Simulation summary

gaseous GeCpCl3 (name: trichloro(cyclopentadienyl)germane) was studied in G0W0@ωB97X-D3(BJ)//ωB97X-D3(BJ) (remark: not checked against measurements), where its ionization energy of occupied level 15, counted from the highest, degenerate levels grouped equals 22.9 eV, its ionization energy of occupied level 16, counted from the highest, degenerate levels grouped equals 23.1 eV, its ionization energy of occupied level 17, counted from the highest, degenerate levels grouped equals 25.0 eV, its ionization energy of occupied level 18, counted from the highest, degenerate levels grouped equals 26.1 eV and its ionization energy of occupied level 19, counted from the highest, degenerate levels grouped equals 27.2 eV.